Computed values

Compound & Case & Theory & Remark & Average ΔE of reaction over the coverage range from zero to the present coverage [eV] \\
\hline
initially clean Rh(100) after adsorption of 3.5 O atoms per nm² & reaction H2O(g) → O(surface) + H2(g), periodic surface cell, 1.15 nm² in area & r2SCAN+rVV10 & this method missed its lab check; its electronic state is in doubt & 0.15 \\
amorphous InGaZnO$_{4}$ with OH (rearranged, 0.9 HCl adsorbed per nm²) & reaction HCl(g) → HCl(surface, split or whole), periodic surface cell, 1.16 nm² in area & RPBE//r2SCAN+rVV10 & not checked against measurements; a rebuilt layer, which a real surface needn't reach; one patch of a glass that a learned potential made & -1.35 \\